At the RPBE//rev-vdW-DF2 level, CH3N(CH)CH2CH(CH3)O/Ni(111) (remark: the same calculation in rev-vdW-DF2 missed its lab check) shows an E_form using CH4, NH3, H2O and H2 gases as references of 6.85 eV.
According to transition-state theory on HSE06-D3(BJ)//r2SCAN+rVV10 with a ωB97M-V cluster correction, the reaction Cl* + H* → HCl(g) (recombinative desorption) at two bonded surface atoms (Ge-Cl and Ge-H) on otherwise H-covered Si(110) (1.25 nm² cell) (remark: r2SCAN+rVV10 missed its lab check on barriers; the products lie above the transition state) has a decadic logarithm of the kinetic constant for passing over the barrier, k in s⁻¹, at 400 °C of -3.0, a decadic logarithm of the kinetic constant for passing over the barrier, k in s⁻¹, at 600 °C of 0.7, a decadic logarithm of the kinetic constant for passing over the barrier, k in s⁻¹, at 800 °C of 3.1 and a decadic logarithm of the kinetic constant for passing over the barrier, k in s⁻¹, at 1000 °C of 4.7.
According to LAK on r2SCAN geometries, an O atom (bonded to 2 In and 1 Zn at 1.85 to 2.10 Å) in a-InGaZnO4 at a low density of 5.53 g/cm³ (quenched sample no. 2, free of defects) (remark: such values missed their lab check; a learned potential made the glass) has a ¹⁷O C_Q of 3.54 MHz.
At the r2SCAN+rVV10 level, a loss peak (mostly the antisymmetric N-H stretch of weakly hydrogen-bonded NH2 bonded to Si) in the infrared difference spectrum (after less before, reacting groups only, field normal to the surface, 20 cm-1 line width) of the step N-H* + MoF6 → N-MoF5* + HF on (0001) face of beta-Si3N4 carrying 6.0 NH2 sites and 6.0 NH sites per nm² (in-plane cell area of 1.5 nm²) (remark: not checked against measurements; the product may have lower forms) shows an infrared (IR) absorption intensity lost per simulation cell, as for one line of the same height of 23 km/mol.